DFT results

formula & space group & case & functional & remark & result \\
\hline
Ba3Si6O12N2 & #147 & electrons & r2SCAN + SOC & - & Seebeck coefficient at 300 K and a carrier concentration of 1e+18 cm⁻³ -408 μV/K; Seebeck coefficient at 300 K and a carrier concentration of 1e+19 cm⁻³ -217 μV/K; Seebeck coefficient at 300 K and a carrier concentration of 1e+20 cm⁻³ -71 μV/K \\
Ag2P2O7 & C2/c & at 600 K & r²SCAN & - & a-axis lattice thermal conductivity of a single 100 nm grain 1.6 W/mK; intragranular κ_lat along the b axis (grain size 100 nm) 1.0 W/mK; intragrain lattice thermal conductivity along c for a grain size of 100 nm 1.3 W/mK \\
Y2CrO6 & C2/c & holes & HSE06 + SOC & - & Seebeck coefficient at 300 K and a carrier concentration of 1e+18 cm⁻³ 756 μV/K; Seebeck coefficient at 300 K and a carrier concentration of 1e+19 cm⁻³ 557 μV/K; Seebeck coefficient at 300 K and a carrier concentration of 1e+20 cm⁻³ 361 μV/K; Seebeck coefficient at 300 K and a carrier concentration of 1e+21 cm⁻³ 175 μV/K \\
Th3P4-type Th3Sb4 & - & - & r2SCAN+rVV10 & - & rms vibrational amplitude of thorium along a single axis at T = 298 K 0.079 angstrom; rms vibrational amplitude of antimony along a single axis at T = 298 K 0.081 angstrom \\
ErSeI & #59 & at 300 K & r2SCAN+rVV10 & - & median speed of the phonons responsible for heat conduction along the hardest heat-flow direction 0.75 km s⁻¹; median relaxation time of heat-carrying phonons along the lowest-κ direction 19 ps \\
MnYBaTe4 & #11 & - & r2SCAN+rVV10 & has imaginary modes; without LO-TO splitting & highest Γ-point phonon frequency 237 1/cm \\
Cr3GaMg2S8 & #166 & at 600 K & r²SCAN & - & cubic anharmonicity of the forces at classical thermal amplitudes as a percentage of the harmonic term 24; 4ph percentage of the scattering rate of heat-carrying modes 10; Wigner coherence term as a percentage of total κL 7 \\
CuAu-ordered AlInAs2 & - & - & r2SCAN+rVV10 & without LO-TO splitting & highest Γ-point phonon frequency 354 1/cm \\
GaAuZr & #187 & - & PBEsol + SOC & - & ωp (E ∥ a) 2.6 eV; ħω_p,c 2.2 eV \\
Sr6CaZr(BO3)6 & R-3 & - & r²SCAN & - & highest phonon frequency ω_max 1380 1/cm; frequency of the highest longitudinal optical (LO) mode at the Γ point 1380 1/cm; phonon band centre 466 1/cm; first-moment Debye temperature 893 K; largest gap in the phonon spectrum 196 1/cm; E_ZPE 86.6 meV atom⁻¹ \\
ZnPdY & #62 & - & r²SCAN & - & root-mean-square Fermi velocity 0.51 ×10⁶ m/s; ħω_ln 12 meV; λ-weighted rms phonon frequency √⟨ω²⟩ 14 meV; λ⟨ω²⟩ 74 meV²; phonon energy at 50% of the integrated e-ph coupling strength λ 12 meV; maximum phonon energy 23 meV \\
PtMnS4 & #12 & at 600 K & r2SCAN+rVV10 & - & median speed of the phonons responsible for heat conduction along the hardest heat-flow direction 0.76 km s⁻¹; median relaxation time of heat-carrying phonons along the lowest-κ direction 23 ps \\
Zn(NO3)2 & Pa-3 & - & r²SCAN & without LO-TO splitting & highest Γ-point phonon frequency 1475 1/cm \\
SrK2P4O12 & #82 & - & r²SCAN & without LO-TO splitting & highest Γ-point phonon frequency 1272 1/cm \\
IrMgAgF6 & #163 & - & r²SCAN & - & root mean square atomic displacement (Ag, ∥ c, 298 K) 0.107 angstrom; rms displacement of Ag perpendicular to c at 298 K 0.130 angstrom; root mean square atomic displacement (Mg, ∥ c, 298 K) 0.137 angstrom; rms displacement of Mg perpendicular to c at 298 K 0.101 angstrom; root mean square atomic displacement (Ir, ∥ c, 298 K) 0.115 angstrom; rms displacement of Ir perpendicular to c at 298 K 0.092 angstrom \\
melilite-type Be2Y2GeO7 & - & - & r²SCAN & - & largest thickness-shear coupling k² 0.6 %; thin-film piezo coefficient e31f (max.) 0.27 C/m2; maximum energy harvesting figure of merit 0.65 GPa \\
AlZn2AgO4 & #121 & - & r²SCAN & - & enthalpy of formation -1.82 eV per atom \\
Ba2Cu7(AsO4)6 & P-1 & at 300 K & r²SCAN & - & κL along a 2.2 W/mK; κL,b 1.6 W/mK; phonon thermal conductivity parallel to c 1.9 W/mK \\
CaTeO3 & P21 & - & r²SCAN & - & largest longitudinal component of the piezoelectric stress tensor in any direction 0.15 C/m2; highest longitudinal piezoelectric charge constant d 5.0 pC/N; largest shear piezoelectric modulus d 10.2 pC/N; magnitude of the piezoelectric charge constant under hydrostatic pressure 0.1 pC/N; maximum longitudinal g coefficient 60.5 mV m/N; maximum piezoelectric coupling k² for the thickness mode 0.6 % \\
GeAsTe3 & P21/m & at 300 K & r2SCAN+rVV10 & metallic, and in good metals electrons carry most of the heat; the lattice part leaves out scattering by electrons, so may be too high & electronic thermal conductivity at 300 K from the Wiedemann–Franz law (r2SCAN) 5.2 W/mK; a-axis lattice thermal conductivity of a single 100 nm grain 0.38 W/mK; intragranular κ_lat along the b axis (grain size 100 nm) 0.99 W/mK; intragrain lattice thermal conductivity along c for a grain size of 100 nm 0.57 W/mK \\
2H-AgInO2 & P63/mmc & electrons & HSE06 + SOC & - & Seebeck coefficient at 300 K and a carrier concentration of 1e+18 cm⁻³ -352 μV/K; Seebeck coefficient at 300 K and a carrier concentration of 1e+19 cm⁻³ -167 μV/K; Seebeck coefficient at 300 K and a carrier concentration of 1e+20 cm⁻³ -48 μV/K \\
CdMg3O4 & #31 & electrons & r2SCAN + SOC & - & Seebeck coefficient at 300 K and a carrier concentration of 1e+18 cm⁻³ -354 μV/K; Seebeck coefficient at 300 K and a carrier concentration of 1e+19 cm⁻³ -170 μV/K; Seebeck coefficient at 300 K and a carrier concentration of 1e+20 cm⁻³ -49 μV/K \\
As2Se2S & #12 & electrons & HSE06 + SOC & - & Seebeck coefficient at 300 K and a carrier concentration of 1e+18 cm⁻³ -416 μV/K; Seebeck coefficient at 300 K and a carrier concentration of 1e+19 cm⁻³ -226 μV/K; Seebeck coefficient at 300 K and a carrier concentration of 1e+20 cm⁻³ -71 μV/K; Seebeck coefficient at 300 K and a carrier concentration of 1e+21 cm⁻³ -24 μV/K \\
SnC2O4 & #15 & holes & r2SCAN + SOC & - & Seebeck coefficient at 300 K and a carrier concentration of 1e+18 cm⁻³ 728 μV/K; Seebeck coefficient at 300 K and a carrier concentration of 1e+19 cm⁻³ 530 μV/K; Seebeck coefficient at 300 K and a carrier concentration of 1e+20 cm⁻³ 332 μV/K; Seebeck coefficient at 300 K and a carrier concentration of 1e+21 cm⁻³ 140 μV/K \\